Calculated properties

r2SCAN+rVV10 predicts that a shorted capacitor of polar (Pca21) Hf0.5Zr0.5O2 (001) between Ta-ended TaN(111) electrodes (8 cation planes thick, ordered alloy, rock-salt TaN strained to fit the film, abrupt single-domain model, polarization counted from cubic fluorite, with 1/2 O removed and 1/2 F added for each outermost cation at its top interface, polarized toward the top interface, at the interface that the polarization points away from) (remark: not checked against measurements; an electrode reconstructed) has an interface distance d from the film's terminal cations to the electrode's first atomic layer of 2.84 Å, a first-layer buckling of the electrode of 0.15 Å, a Q_Bader/A of the electrode's nearer half of 5.01 e/nm², an average net charge on the film's outermost oxygen atoms from Bader analysis of -1.36 e and a maximum vertical offset Δz of the film's O from its outermost cations (positive toward the electrode) of 1.66 Å.

transition-state theory on HSE06-D3(BJ)//r2SCAN+rVV10 with a CCSD(T) cluster correction predicts that the etch step (*O)3Si(NH2) + HF(g) + HF(g) → (*O)2SiF(NH2) + *OH + HF(g) (HF breaking the Si-O back bond, with a second HF as the proton's relay) on α-cristobalite SiO₂(101) with 4.9 NH₂ per nm² (periodic slab with a lateral area of 1.63 nm²) (remark: r2SCAN+rVV10 missed its lab check on barriers; a higher saddle may lie on the way; the products lie above the transition state; the surface is metastable, as it has a lower form) has a log10 of the rate constant in s⁻¹ for reaction from the adsorbed state at 25 °C of -16.2, a log10 of the rate constant in s⁻¹ for reaction from the adsorbed state at 250 °C of -4.0 and a log10 of the rate constant in s⁻¹ for reaction from the adsorbed state at 600 °C of 2.4.

DD-PBE0 predicts that Cl_O in a-Ga₂O₃ (site: O, original bonds: O–Ga 1.81 Å, O–Ga 1.87 Å, O–Ga 1.92 Å) (remark: a learned potential made the glass; not checked against measurements; one site in one model) has a Fermi level, counted upwards from the conduction band minimum, at which the ion takes two electrons and parts into a neutral O vacancy and a distant ion (charge +1) of -1.19 eV.

PBEsol predicts that the band of the Ge-H stretch of GeH bonded to Ge and two Si (one mode per cell) at the reacting site before the step Br* + H* → HBr(g) (at the two atoms of one dimer (Ge-Br and Ge-H)) on H/Si(001)-(2×1) (fully covered apart from the reacting sites) (lateral cell size 2.4 nm²) (remark: not checked against measurements; rough, from few k-points) has an in-plane IR intensity per cell (x + y) of 28 km/mol.

r2SCAN-D4/SMD//B3LYP-D4 gives Si–O bond scission of Si(CH₃)₂–O by aqueous H₃PO₄ in cyclic Si(CH₃)₂O(SiH₂O) (cluster model for a low-dielectric-constant organosilicate) (3 additional explicit water molecules, 1 M etchant, associative mechanism) (remark: this method missed its lab check; the change with temperature is unreliable) a log₁₀(k_TST/s⁻¹) per bond (80 °C, [etchant] = 1 M) of 3.9 and a log₁₀(k_TST/s⁻¹) per bond (160 °C, [etchant] = 1 M) of 3.8.

rev-vdW-DF2 predicts that CHC-precovered Rh(211) (3.7 CHC per nm²) with adsorbed C2 (simulation cell of 1.07 nm² in the surface plane) (remark: this method missed its lab check on clean surfaces) has an E_form using CH₄ gas and H₂ gas as references of 3.58 eV and a change in adsorption energy relative to the clean surface (positive = weaker binding) of 1.14 eV.

rev-vdW-DF2 gives the reaction Ru(CH2CHCH2)2(cod)* → Ru(CH2CHCH2)2* + cod* on Ru(0001) precovered with 1.9 CH2CHCH2 per nm² (1.59 nm² cell, cod: 1,5-cyclooctadiene) (remark: DFT didn't follow the whole path; the saddle is mainly another motion than the bond's breaking) a Ru-C bond length in the transition state (breaking bond) of 2.63 Å, a ν_imag of the transition state (magnitude, slab frozen) of 68 1/cm, a net Bader charge of the adsorbate at the transition state of -0.53 e and a ZPVE correction to the forward barrier height of -0.20 eV.

optB88-vdW//rev-vdW-DF2 gives the reaction Ni(Me-amd)2(g) + 4 SiH3Cl(g) → NiSi2(s) + 2 CH3NC(CH3)NCH2(g) + 2 SiCl2(g) + 7 H2(g) (Me-amd: N,N'-dimethylacetamidinate) (remark: this method missed its lab check, putting depositions too far uphill) an electronic energy change of the reaction, ΔE of 3.37 eV, a reaction free energy at 200 °C with each gas at 1 bar of -0.79 eV, a reaction free energy at 300 °C with each gas at 1 bar of -1.53 eV and a reaction free energy at 400 °C with each gas at 1 bar of -2.28 eV.

r2SCAN predicts that Co diffusing by the vacancy mechanism in OsAl (Pm3̄m, no. 221) (substitutional on the Os site, paired with V_Os) has a Q_Bader(Co), lowest-energy state of -1.09 e, a μ(Co) in the lowest-energy state of 0.63 μ_B, a defect-induced volume change upon relaxation, lowest-energy state of -4.7 Å3, a nearest cobalt-aluminum separation in the lowest-energy state of 2.54 Å and a nearest cobalt-osmium separation in the lowest-energy state of 2.96 Å.

r2SCAN on r2SCAN+rVV10 geometries gives a Mo atom (bonded to 2 O and 2 Cl, and to 2 C of the surface) of intact adsorbed MoO2Cl2 on diamond(100)-2×1, clean, symmetric-dimer model (surface coverage 0.99 nm⁻²) (remark: partly dissociated, with a bond stretched by over 18%; less sure, as electrons probably drifted into a level that the hole pulls down) a Bader charge of Mo with the core hole (hole charge included) of 1.78 e and a number of electrons gained by the adsorbate on core-hole formation from Bader analysis, which overestimates the charge transfer of 0.85.

PBEsol ΔSCF on r2SCAN+rVV10 geometries gives an I atom (bonded to Ti) of intact adsorbed TiI4 on HfO₂(1̄11) (monoclinic, hydroxylated, 2.3 terminal OH nm⁻² + 2.3 bridging OH nm⁻²) (surface coverage 0.76 nm⁻²) (remark: not checked against measurements; a bond of the surface opens) a core-level I 3d5/2 binding-energy shift (relative to I bonded to Ti in gaseous titanium tetraiodide) of -1.59 eV.

binary-encounter-Bethe (BEB) theory on G0W0 levels//ωB97X-D3(BJ) predicts that gaseous W(CO)5(SMe2) (name: pentacarbonyl(dimethyl sulfide)tungsten) (remark: not checked against measurements) has a peak electron-impact TICS of 31.8 Å² and an electron energy E_max at peak ionization cross section of 78 eV.

LAK with a full core hole on r2SCAN geometries predicts that an O atom (neighbours Ga at 1.91 Å (which has 4 O), In at 2.15 Å (6 O), In at 2.18 Å (6 O), In at 2.41 Å (6 O)) in amorphous multicomponent oxide with In, Ga and Zn cations in a mole ratio of 1:4:1 (quenched structure 4, no defects, broadening of 1 eV, energy axis shifted so the ZnO peak matches experiment) (remark: such values missed their lab check; a learned potential made the glass) has an O K-edge XANES onset energy at σ = 0.25 Mb of 532.25 eV, a center of gravity of the O K-edge absorption from 528 to 548 eV of 538.33 eV, a X-ray absorption peak energy Ep (O K edge, 1st of 2 peaks) of 533.7 eV and an O K-edge XAS peak position (peak 2 of 2) of 538.5 eV.

HSE06 gives a Ni_{Hf} center in zircon-type hafnium silicate (total magnetic moment 3 μB for q = -1 and 2 μB for q = -2) (remark: such energies were too low in their lab check) a vertical photoluminescence energy for electron capture at charge -1 of 4.57 eV, an E_abs for electron photoemission to the conduction band from q = -2 (vertical) of 6.47 eV, an Eem for hole capture at q = -2 (vertical, if radiative) of 0.77 eV and a Franck-Condon photoionization energy for hole release from charge -1 of 2.68 eV.

a mean-field microkinetic model on r2SCAN+rVV10//rev-vdW-DF2 (worse than guessing on published processes) predicts that three-reactant thermal ALD of nickel on the Ni(111) facet, with a NiCl₂ dose, then an O₂ dose, then a H₂ dose (doses: 10 Pa for 2 s then 100 Pa for 10 s then 100 Pa for 10 s, with 5 s purges) (remark: this model missed its lab check; growth may be false or begin too cold, as the functionals may put it too far downhill) has a minimum temperature of the ALD window, scanned from 50 to 400 °C of 100 °C and a high-temperature end of the ALD window for a scan from 50 to 400 °C of 400 °C.

r2SCAN+rVV10 gives a free-standing Hf₀.₅Zr₀.₅O₂ slab (parent phase: monoclinic P21/c, orientation: (101), cation layers: 8) (2 H₂O adsorbed on each side of the slab per 41 Å² cell, alternating Hf and Zr cation planes) (remark: not checked against measurements) an interlayer relaxation between cation layers 1 and 2 relative to the bulk (numbered from the surface, averaged over both faces) of -5.6 %, an interlayer relaxation between cation layers 2 and 3 relative to the bulk (numbered from the surface, averaged over both faces) of 3.7 %, an interlayer relaxation between cation layers 3 and 4 relative to the bulk (numbered from the surface, averaged over both faces) of -0.8 % and an interlayer relaxation between cation layers 4 and 5 relative to the bulk (numbered from the surface, averaged over both faces) of 2.4 %.

HISS predicts that a regular O atom (as a self-trapping site) near the interface of amorphous HfO2 on amorphous In3GaZn2O8 (1.3 Å into the amorphous In3GaZn2O8 from interface 1, at a site bonded to 1 Hf + 2 In) (remark: one site in one model; shallow levels aren't counted) has a most stable defect charge state with the Fermi energy at the amorphous In₃GaZn₂O₈ valence-band edge of 2 e and an equilibrium defect charge in the n-type limit, EF = EC of amorphous In₃GaZn₂O₈ of 0.00 e.

r2SCAN gives the Nᵢ-Sc_{Al} complex in aluminum nitride (AlN) (charge 0, Cs symmetry, local vibrational mode: the only one, mainly a stretch of N-N) a change in harmonic vibrational frequency on ¹⁵N labelling of the ¹⁴N atom of the defect of -21.0 1/cm and a ¹⁴N → ¹⁵N isotope shift of the harmonic frequency for an N atom 1.35 Å from the defect N atom of -21.6 1/cm.

r2SCAN+rVV10 predicts that a neutral As atom on Si's site in clean Si(001)-2×1, strained by −1.5% in its plane (periodic cell with a 2.29 nm² cross section) (remark: a carrier lies partly on the slab's underside) has a mean length of the As atom's bonds to the host (in the top atomic layer) of 2.41 Å, a mean length of the As atom's bonds to the host (in the second atomic layer) of 2.42 Å, a mean length of the As atom's bonds to the host (in the third atomic layer (between the dimer rows)) of 2.43 Å, a mean length of the As atom's bonds to the host (in the third atomic layer (under a dimer row)) of 2.38 Å, a mean length of the As atom's bonds to the host (in the fourth atomic layer (between the dimer rows)) of 2.43 Å and a mean length of the As atom's bonds to the host (in the fourth atomic layer (under a dimer row)) of 2.39 Å.

RPBE//rev-vdW-DF2 gives the reaction AlCpCl* → AlCl* + (Cp)* on Al-terminated D023-ZrAl3(110) an ETS − EIS, with the adsorbed reactant as initial state of 0.32 eV.

LAK on r2SCAN geometries predicts that a Ga atom (bonded to 4 O and 1 H; to 4 O without the defect; 1.80 Å from the defect) at an O vacancy with one H 4.0 Å away (charge +1; as H on metal; the missing O was bonded to 1 In and 2 Zn; the metals nearest to the vacant site are Zn at 1.8 Å, In at 2.2 Å, Zn at 2.3 Å, In at 2.8 Å and Ga at 3.1 Å) in a-InGaZnO₄ model prepared by cooling at 270 K/ps (remark: such values missed their lab check; a learned potential made the glass; includes a lasting rearrangement of the glass) has a ⁷¹Ga quadrupole coupling constant (C_Q) of -21.6 MHz.

RPBE ΔSCF on r2SCAN+rVV10 geometries gives a surface Cu atom (bonded to 9 Cu, and to Br of the adsorbate; 0.1 Å above the adsorbate-free surface's top heavy atom; one of 6 alike) beside reacted GaBr3 (split into BrGa (on Cu) and 2 × Br (on Cu)) on bare Cu(111) (coverage 1.14 per nm²) (remark: its lab check passed, but had no case like this; other products may be lower) a Cu 2p3/2 binding energy (referenced to the Fermi level, calibrated to one measured line) of 932.60 eV and a Cu 2p3/2 chemical shift referenced to the substrate's own Cu 2p3/2 line of -0.21 eV.

B2GP-PLYP-D3(BJ)//ωB97X-D3(BJ) gives gas-phase formation of a rearranged NC₄H₈⁺ ion via e⁻ + BCl₂(NC₄H₈) → BCl₂ + NC₄H₈⁺ + 2e⁻ (ligand: pyrrolidino) (remark: not checked against measurements) a thermodynamic threshold energy at 0 K of 10.58 eV.

r2SCAN gives the S_{N}-C_{N} complex in boron nitride (BN) (F4̄3m, no. 216) (charge 0, Cs symmetry, atom: the defect's C, with 4 B as neighbours) a largest eigenvalue of the on-site force-constant matrix (all other atoms held fixed) of 47.2 eV/Å², an intermediate principal value of the onsite force-constant tensor Φii (all other atoms clamped) of 44.4 eV/Å² and an on-site force constant along the softest direction (all other atoms fixed) of 43.7 eV/Å².

r2SCAN+rVV10 gives a Nb monomer on Ta(100) a nearest-neighbor Ta distance at the saddle point of the minimum-barrier hop of 2.38 Å, a height h at the TS of the most favorable hop, above the top atom of the clean surface of 1.21 Å, a Bader charge at the transition state of the lowest-barrier hop of -0.13 e and an unsigned Hirshfeld spin moment of the adatom in the transition state for the easiest hop of 0.00 μ_B.

r2SCAN gives Inᵢ migration in niobium carbide (NbC) (Fm3̄m, no. 225) (remark: not checked against measurements) a barrier to long-range 3D migration of 3.32 eV, a transition-state solution energy of In, highest saddle, vs. elemental bulk In of 14.39 eV, a ΔE (true interstitial − most stable form, on a host atom's site) of 1.61 eV and a diffusion barrier between interstitial sites, excluding paths that rest on a host atom's site of 1.72 eV.

transition-state theory with Eckart tunneling on ωB97M-V//ωB97X-D3(BJ) predicts that the gas-phase reaction between Ta(CH₃)₃Cl₂ and OH yielding Ta(CH₂)(CH₃)₂Cl₂ and H₂O by abstraction (remark: not checked against measurements; overstated, as the saddle lies below the reactants; the pair may be trapped as a complex) has a log10 of the ratio of reaction rate to collision rate at 100 °C in the high-pressure limit of -0.3, a log10 of the ratio of reaction rate to collision rate at 200 °C in the high-pressure limit of -0.9, a log10 of the ratio of reaction rate to collision rate at 300 °C in the high-pressure limit of -1.3 and a log10 of the ratio of reaction rate to collision rate at 400 °C in the high-pressure limit of -1.6.

r2SCAN gives bulk GaAs (F-43m) in which Hg substitutes for 6.25% of the Ga (N_Hg = 1.4×10²¹ cm⁻³) (periodic charge-neutral doping, pristine r2SCAN lattice constants, SOC not included) (remark: not checked against measurements) a retained spectral weight (unfolded band, Fermi surface) of 69 %, a relative Hg weight in the band's Fermi-surface states of 8.2 % and a contribution of the replaced host atom to the band at the Fermi surface before doping of 1.8 %.

transition-state theory on HSE06-D3(BJ)//r2SCAN+rVV10 with a ωB97M-V cluster correction gives the etch step (*Ge)SiH(OH)2 + H2O(g) → *GeH + SiH(OH)3(g) (H2O breaking the last Si-Ge back bond) on slab of Ge(111) whose top-layer atoms are each capped with one H (periodic slab with a lateral area of 1.25 nm²) (remark: r2SCAN+rVV10 missed its lab check on barriers) a log10 of the reaction rate per free site in s⁻¹ from the gas phase at 1 Torr and 25 °C of -11.7, a log10 of the reaction rate per free site in s⁻¹ from the gas phase at 1 Torr and 250 °C of -5.7, a log10 of the reaction rate per free site in s⁻¹ from the gas phase at 1 Torr and 600 °C of -2.5, a log10 of the rate constant in s⁻¹ for reaction from the adsorbed state at 25 °C of -7.0, a log10 of the rate constant in s⁻¹ for reaction from the adsorbed state at 250 °C of 1.2 and a log10 of the rate constant in s⁻¹ for reaction from the adsorbed state at 600 °C of 5.6.

r2SCAN predicts that an O atom (bonded to 3 Ga; 2.62 Å from the defect) at an O vacancy (charge +2; the missing O was bonded to 2 Ga and 1 Zn; nearest metals Ga at 2.3 Å, Zn at 2.3 Å, Ga at 2.4 Å, Ga at 3.1 Å and Ga at 3.4 Å) in amorphous gallium zinc oxide with an atomic Ga:Zn ratio of 2:1 (remark: such values missed their lab check; a learned potential made the glass) has a ¹⁷O QCC (C_Q) of 6.52 MHz and an asymmetry parameter of the nuclear quadrupole interaction of 0.46.

PBEsol gives a single Bi adatom on Mo(110)-(2×1)-O with 0.5 ML of O in threefold hollow sites (unreacted with the surface) (remark: the same calculation in r2SCAN+rVV10 missed its lab check) a single-atom adsorption strength relative to the gas-phase atom (higher = more strongly bound) of 3.27 eV.

LDA predicts that tetragonal (P42/nmc) ZrO2 with Al on 12.5% of the cation sites and compensating vacancies on 3.12% of the O sites (clamped to the polar phase's (111) plane at -2% biaxial strain, in its own lowest orientation, one quasi-random Zr28Al4O62 cell) (remark: not checked against measurements; the tetragonal cell is distorted, and is tetragonal only on average) has a computed E_gap (counting any defect levels) of 3.76 eV.